Simulation summary

1. the aqueous cleavage of the Y-O bond of YF2(H2O)-OY(OH)2(H2O) (a cluster model of Y2O3) by H2O2 (keeping its O-O bond), 3 further explicit waters, etchant at 1 mol/L, a path on which the metal first binds the new group: r2SCAN-D4/SMD//B3LYP-D4 (remark: this method missed its lab check; the metal has fewer neighbors than in many solids, so may react far more easily than its film; the metal may hold too few waters; ωB97M-V's barriers on metals are below measured ones; forms with a further bridge, which can be much lower, were left out) Gibbs energy barrier at 25 °C (largest rise from the reactants or any minimum reached first) 34.1 kJ/mol, log10 of the Eyring rate per bond in s⁻¹ (25 °C, 1 mol/L of etchant) 6.8
2. Ti–N bond cleavage in Ti(OH)₃-NHTi(OH)₃ (a cluster model of an oxidized titanium nitride surface) by HCl in aqueous solution, 3 further explicit waters, etchant at 1 mol/L, its parts already together, a path on which the metal first binds the new group: PBE0-D3(BJ)/SMD//B3LYP-D4 (remark: this method missed its lab check; the metal has fewer neighbors than in many solids, so may react far more easily than its film; the metal may hold too few waters; ωB97M-V's barriers on metals are below measured ones; forms with a further bridge, which can be much lower, were left out) Gibbs energy barrier at 25 °C (largest rise from the reactants or any minimum reached first) 25.4 kJ/mol, log10 of the Eyring rate per bond in s⁻¹ (25 °C, 1 mol/L of preassociated etchant) 8.3
3. aqueous cleavage of the Si-O bond of Si(OH)3-OAl(OH)3⁻ (a cluster model of a silicate of Al) by acid hydrolysis with H3O⁺, 3 further explicit waters, etchant at 1 mol/L, associative path: LC-ωPBE-D3(BJ)/SMD//B3LYP-D4 (remark: this method missed its lab check; the metal has fewer neighbors than in many solids, so may react far more easily than its film; the metal may hold too few waters; forms with a further bridge, which can be much lower, were left out) Gibbs energy barrier at 25 °C (largest rise from the reactants or any minimum reached first) 81.9 kJ/mol, log10 of the Eyring rate per bond in s⁻¹ (25 °C, 1 mol/L of etchant) -1.5
4. rupture of the Si–N bond of Si(NH₂)₃-N(SiH₃)₂ (a molecular model of silicon nitride) by the HF₂⁻ anion together with the NH₄⁺ cation in water, 3 further explicit waters, etchant at 1 mol/L, its parts already together, associative path: LC-ωPBE-D3(BJ)/SMD//B3LYP-D4 (remark: this method missed its lab check; probably overstates the barrier, as another protonated group would leave first; a lower path may exist; ωB97M-V's Si-N barriers are far below those from measured etch rates) Gibbs energy barrier at 25 °C (largest rise from the reactants or any minimum reached first, even off the path) 113.2 kJ/mol, log10 of the Eyring rate per bond in s⁻¹ (25 °C, 1 mol/L of preassociated etchant) -7.0
5. the aqueous cleavage of the Si-N bond of SiH3-NHSiH3 (a cluster model of hydrogen-rich nitride or polysilazane) by HF, 3 further explicit waters, etchant at 1 mol/L, associative path: ωB97M-V/SMD//B3LYP-D4 (remark: this method missed its lab check; ωB97M-V's Si-N barriers are far below those from measured etch rates) Gibbs energy barrier at 25 °C (largest rise from the reactants or any minimum reached first) 58.2 kJ/mol, log10 of the Eyring rate per bond in s⁻¹ (25 °C, 1 mol/L of etchant) 2.6, log10 of the second-order Eyring rate constant per bond in L mol⁻¹ s⁻¹ (25 °C, dilute limit) 2.6
6. the aqueous cleavage of the Y-O bond of Y(OH)F(H2O)-OY(OH)2(H2O) (a cluster model of Y2O3) by F⁻, 3 further explicit waters, etchant at 1 mol/L, an alternative to the lowest path found, a path on which the metal first binds the new group: ωB97M-V/SMD//B3LYP-D4 (remark: this method missed its lab check; the metal has fewer neighbors than in many solids, so may react far more easily than its film; the metal may hold too few waters; ωB97M-V's barriers on metals are below measured ones; forms with a further bridge, which can be much lower, were left out) Gibbs energy barrier at 25 °C (largest rise from the reactants or any minimum reached first) 51.0 kJ/mol
7. the aqueous cleavage of the Ge-Si bond of GeH2(SiH3)-SiH3 (a cluster model of SiGe) by water, 3 further explicit waters, in pure water, direct path with no adduct: DLPNO-CCSD(T)/CBS//B3LYP-D4 plus ωB97M-V/SMD solvation (remark: this method missed its lab check; ωB97M-V's barriers for Ge and SiGe are far above those from measured etch rates) Gibbs energy barrier at 25 °C (largest rise from the reactants or any minimum reached first) 211.4 kJ/mol, log10 of the Eyring rate per bond in s⁻¹ (25 °C, in pure water) -24.2
8. wet chemical oxidation of the Si-Si bond of SiH₂(OH)-SiH₂OH (Si cluster model) with aqueous H₂O₂, 3 further explicit waters, etchant at 1 mol/L, an alternative to the lowest path found, multistep oxidation: LC-ωPBE-D3(BJ)/SMD//B3LYP-D4 (remark: this method missed its lab check) Gibbs energy barrier at 25 °C (largest rise from the reactants or any minimum reached first) 112.1 kJ/mol
9. aqueous cleavage of the Si-Sb bond of SiH2(OH)-SbH2 (a cluster model of antimony-doped silicon) by water, 3 further explicit waters, in pure water, direct path with no adduct: ωB97M-V/SMD//B3LYP-D4 (remark: this method missed its lab check) Gibbs energy barrier at 25 °C (largest rise from the reactants or any minimum reached first) 62.2 kJ/mol, log10 of the Eyring rate per bond in s⁻¹ (25 °C, in pure water) 1.9
10. Si–O bond cleavage in the silicon oxynitride cluster model Si(NH₂)(OH)₂-OSiH₃ by HF₂⁻ in aqueous solution, 3 further explicit waters, etchant at 1 mol/L, associative path: LC-ωPBE-D3(BJ)/SMD//B3LYP-D4 (remark: this method missed its lab check; probably overstates the barrier, as another protonated group would leave first) Gibbs energy barrier at 25 °C (largest rise from the reactants or any minimum reached first) 67.0 kJ/mol, log10 of the Eyring rate per bond in s⁻¹ (25 °C, 1 mol/L of etchant) 1.0
11. aqueous-phase Si-C bond scission by acidic hydrolysis (H₃O⁺) in the Si(OH)₃-CH₂SiH₃ cluster model of SiC or SiCO, no further explicit waters, etchant at 1 mol/L, direct path with no adduct: ωB97M-V/SMD//B3LYP-D4 (remark: this method missed its lab check; with so few waters the separated reactants lie too high, so the etchant seems too reactive) Gibbs energy barrier at 25 °C (largest rise from the reactants or any minimum reached first) 123.9 kJ/mol, log10 of the Eyring rate per bond in s⁻¹ (25 °C, 1 mol/L of etchant) -8.9, log10 of the second-order Eyring rate constant per bond in L mol⁻¹ s⁻¹ (25 °C, dilute limit) -8.2
12. attack of HCl(aq) that breaks the Si–N bond of Si(NHSiH₃)₃-NH₂ (a cluster representing silicon nitride), 3 further explicit waters, etchant at 1 mol/L, its parts already together, associative path: ωB97M-V/SMD//B3LYP-D4 (remark: this method missed its lab check; ωB97M-V's Si-N barriers are far below those from measured etch rates) Gibbs energy barrier at 25 °C (largest rise from the reactants or any minimum reached first) 55.4 kJ/mol, log10 of the Eyring rate per bond in s⁻¹ (25 °C, 1 mol/L of preassociated etchant) 3.1
13. H₃PO₄ attack on a Si(CH₃)₃-NHSiH₃ cluster representing SiCN with Si–N bond rupture in aqueous medium, 3 further explicit waters, etchant at 1 mol/L, direct path with no adduct: r2SCAN-D4/SMD//B3LYP-D4 (remark: this method missed its lab check; ωB97M-V's Si-N barriers are far below those from measured etch rates) Gibbs energy barrier at 25 °C (largest rise from the reactants or any minimum reached first) 48.9 kJ/mol, log10 of the Eyring rate per bond in s⁻¹ (25 °C, 1 mol/L of etchant) 4.2
14. HF₂⁻ attack in water that cleaves the Ge–O bond of Ge(OH)₃-OSiH₃ (a molecular model of SiGe oxide), 3 further explicit waters, etchant at 1 mol/L, an alternative to the lowest path found, associative path: PBE0-D3(BJ)/SMD//B3LYP-D4 (remark: this method missed its lab check; the vibrations don't confirm a saddle) Gibbs energy barrier at 25 °C (largest rise from the reactants or any minimum reached first) 38.6 kJ/mol
15. H₃PO₄ attack on a SiF₃-OSiH₃ cluster representing SiO₂ with Si–O bond rupture in aqueous medium, 3 further explicit waters, etchant at 1 mol/L, an alternative to the lowest path found, associative path: ωB97M-V/C-PCM//B3LYP-D4 (remark: this method missed its lab check; rough, as a constrained structure stands in for a saddle) Gibbs energy barrier at 25 °C (largest rise from the reactants or any minimum reached first) 58.3 kJ/mol
16. the aqueous cleavage of the Si-O bond of Si(CH3)-O at a corner of the cage Si4O6, whose other corners bear H (a cluster model of a low-k organosilicate) by HF with H3O⁺, 3 further explicit waters, etchant at 1 mol/L, its parts already together, associative path: LC-ωPBE-D3(BJ)/SMD//B3LYP-D4 (remark: this method missed its lab check) Gibbs energy barrier at 25 °C (largest rise from the reactants or any minimum reached first) 76.4 kJ/mol, log10 of the Eyring rate per bond in s⁻¹ (25 °C, 1 mol/L of preassociated etchant) -0.6
17. aqueous etch step in which acid hydrolysis with H₃O⁺ breaks the Si-N bond of Si(OH)₂-NH in silicon nitride modeled as the ring cluster Si(OH)₂NH(SiH₂NH), 3 further explicit waters, etchant at 1 mol/L, associative path: LC-ωPBE-D3(BJ)/SMD//B3LYP-D4 (remark: this method missed its lab check; ωB97M-V's Si-N barriers are far below those from measured etch rates) Gibbs energy barrier at 25 °C (largest rise from the reactants or any minimum reached first) 8.9 kJ/mol, log10 of the Eyring rate per bond in s⁻¹ (25 °C, 1 mol/L of etchant) 11.2
18. oxidation of the Ga–Sb bond in the GaSb cluster model Ga(OH)₂(H₂O)-SbH₂ by H₂O₂ in aqueous solution, 3 further explicit waters, etchant at 1 mol/L, multistep oxidation: ωB97M-V/C-PCM//B3LYP-D4 (remark: this method missed its lab check; B3LYP-D4 and ωB97M-V disagree, so the saddle may be misplaced; probably too high, as this functional overestimates saddles with a long O-O bond; the metal has fewer neighbors than in many solids, so may react far more easily than its film; the metal may hold too few waters; ωB97M-V's barriers on metals are below measured ones) Gibbs energy barrier at 25 °C (largest rise from the reactants or any minimum reached first) 118.3 kJ/mol, log10 of the Eyring rate per bond in s⁻¹ (25 °C, 1 mol/L of etchant) -7.9
19. aqueous cleavage of the Si-Ge bond of Si(OSiH3)2(GeH3)-GeH3 (a cluster model of SiGe under its native oxide) by F⁻, 3 further explicit waters, etchant at 1 mol/L, an alternative to the lowest path found, associative path: ωB97M-V/C-PCM//B3LYP-D4 (remark: this method missed its lab check; ωB97M-V's barriers for Ge and SiGe are far above those from measured etch rates) Gibbs energy barrier at 25 °C (largest rise from the reactants or any minimum reached first) 50.3 kJ/mol
20. Si-Si bond-breaking attack of HF₂⁻(aq) on the SiH₂(OH)-SiF₃ cluster model of silicon, 3 further explicit waters, etchant at 1 mol/L, associative path: DLPNO-CCSD(T)/CBS//B3LYP-D4 plus ωB97M-V/SMD solvation (remark: this method missed its lab check) Gibbs energy barrier at 25 °C (largest rise from the reactants or any minimum reached first) 33.6 kJ/mol, log10 of the Eyring rate per bond in s⁻¹ (25 °C, 1 mol/L of etchant) 6.9
21. Ge-H hydrolysis of Ge(GeH₃)₂(OH)-H by H2O (Ge cluster model, aqueous), 3 further explicit waters, in pure water, an alternative to the lowest path found, associative path: ωB97M-V/SMD//B3LYP-D4 (remark: this method missed its lab check; ωB97M-V's barriers for Ge and SiGe are far above those from measured etch rates) Gibbs energy barrier at 25 °C (largest rise from the reactants or any minimum reached first) 165.8 kJ/mol
22. Ge–O bond cleavage in Ge(OH)₃-OGeH₃ (a cluster model of GeO₂) by HF together with H₃O⁺ in aqueous solution, 3 further explicit waters, etchant at 1 mol/L, its parts already together, an alternative to the lowest path found, associative path: ωB97M-V/C-PCM//B3LYP-D4 (remark: this method missed its lab check) Gibbs energy barrier at 25 °C (largest rise from the reactants or any minimum reached first) 47.3 kJ/mol
23. OH⁻-mediated Si–O bond scission in the SiO₂ model cluster SiF₃-OSi(OH)₃ in water, 3 further explicit waters, etchant at 1 mol/L, associative path: PBE0-D3(BJ)/SMD//B3LYP-D4 (remark: this method missed its lab check) Gibbs energy barrier at 25 °C (largest rise from the reactants or any minimum reached first) 68.9 kJ/mol, log10 of the Eyring rate per bond in s⁻¹ (25 °C, 1 mol/L of etchant) 0.7
24. acid hydrolysis of the Si–N bond in the SiCN cluster model Si(CH₃)₂(NH₂)-NHSiH₃ by aqueous H₃O⁺, 3 further explicit waters, etchant at 1 mol/L, associative path: PBE0-D3(BJ)/SMD//B3LYP-D4 (remark: this method missed its lab check; ωB97M-V's Si-N barriers are far below those from measured etch rates) Gibbs energy barrier at 25 °C (largest rise from the reactants or any minimum reached first) 47.7 kJ/mol, log10 of the Eyring rate per bond in s⁻¹ (25 °C, 1 mol/L of etchant) 4.4
25. hydrolysis of the Si–Ge bond in the SiGe cluster model SiH(GeH₃)(SiH₃)-GeH₃ by H2O in aqueous solution, 3 further explicit waters, in pure water, associative path: r2SCAN-D4/SMD//B3LYP-D4 (remark: this method missed its lab check; rough, as its top isn't a saddle; ωB97M-V's barriers for Ge and SiGe are far above those from measured etch rates) Gibbs energy barrier at 25 °C (largest rise from the reactants or any minimum reached first) 118.1 kJ/mol, log10 of the Eyring rate per bond in s⁻¹ (25 °C, in pure water) -7.9
26. the aqueous cleavage of the Si-O bond of Si(NHSiH3)(OSiH3)(OH)-OSiH3 (a cluster model of silicon oxynitride) by acid hydrolysis with H3O⁺, 3 further explicit waters, etchant at 1 mol/L, associative path: PBE0-D3(BJ)/SMD//B3LYP-D4 (remark: this method missed its lab check) Gibbs energy barrier at 25 °C (largest rise from the reactants or any minimum reached first) 62.3 kJ/mol, log10 of the Eyring rate per bond in s⁻¹ (25 °C, 1 mol/L of etchant) 1.9
27. OH⁻-mediated Si–Sn bond scission in the SiGeSn model cluster Si(OH)₃-SnH₃ in water, 3 further explicit waters, etchant at 1 mol/L, associative path: r2SCAN-D4/SMD//B3LYP-D4 (remark: this method missed its lab check) Gibbs energy barrier at 25 °C (largest rise from the reactants or any minimum reached first) 53.5 kJ/mol, log10 of the Eyring rate per bond in s⁻¹ (25 °C, 1 mol/L of etchant) 3.4
28. the aqueous cleavage of the Si-N bond of Si(NH2)2F-NH2 (a cluster model of silicon nitride) by water (helped by H3PO4), 3 further explicit waters, etchant at 1 mol/L, associative path: r2SCAN-D4/SMD//B3LYP-D4 (remark: this method missed its lab check; ωB97M-V's Si-N barriers are far below those from measured etch rates) Gibbs energy barrier at 25 °C (largest rise from the reactants or any minimum reached first, even off the path) 93.0 kJ/mol, log10 of the Eyring rate per bond in s⁻¹ (25 °C, 1 mol/L of etchant) -3.5
29. Si-H oxidation of Si(OH)F₂-H by CH3COOOH(aq), 3 further explicit waters, etchant at 1 mol/L, multistep oxidation: PBE0-D3(BJ)/SMD//B3LYP-D4 (remark: this method missed its lab check) Gibbs energy barrier at 25 °C (largest rise from the reactants or any minimum reached first) 72.6 kJ/mol, log10 of the Eyring rate per bond in s⁻¹ (25 °C, 1 mol/L of etchant) 0.1
30. aqueous cleavage of the Si-Ge bond of Si(OSiH3)2(GeH3)-GeH3 (a cluster model of SiGe under its native oxide) by water, 3 further explicit waters, in pure water, direct path with no adduct: r2SCAN-D4/SMD//B3LYP-D4 (remark: this method missed its lab check; ωB97M-V's barriers for Ge and SiGe are far above those from measured etch rates) Gibbs energy barrier at 25 °C (largest rise from the reactants or any minimum reached first) 69.6 kJ/mol, log10 of the Eyring rate per bond in s⁻¹ (25 °C, in pure water) 0.6
31. the aqueous cleavage of the Si-Si bond of Si(AsH2)(SiH3)(OH)-SiH3 (a cluster model of silicon with arsenic) by HF, 3 further explicit waters, etchant at 1 mol/L, an alternative to the lowest path found, associative path: PBE0-D3(BJ)/SMD//B3LYP-D4 (remark: this method missed its lab check) Gibbs energy barrier at 25 °C (largest rise from the reactants or any minimum reached first) 98.5 kJ/mol
32. breaking of the Si–F bond in Si(OH)₂F-F by aqueous OH⁻, 3 further explicit waters, etchant at 1 mol/L, an alternative to the lowest path found, associative path: ωB97M-V/C-PCM//B3LYP-D4 (remark: this method missed its lab check) Gibbs energy barrier at 25 °C (largest rise from the reactants or any minimum reached first) 56.9 kJ/mol